- Al2CTe in R3m, (11-20) surface, 11.0 Å film: PBE CBM depth below vacuum 3.97 eV
- (110)-oriented zinc telluride surface in No. 216, 15.0-Å-thick slab: HSE06@PBE CBM depth below vacuum 3.09 eV; vs lab value: ZnTe (cubic, F-43m): electron affinity 3.53 eV (298 K)
- (110)-oriented antifluorite sodium telluride surface, 12.9-Å-thick slab: PBE CBM depth below vacuum 2.68 eV
- α-cristobalite SiO2 in P41212, (100) surface, 7.5 Å film: PBE CBM depth below vacuum 1.99 eV; vs lab value: SiO2 (phase not stated): electron affinity 0.9 eV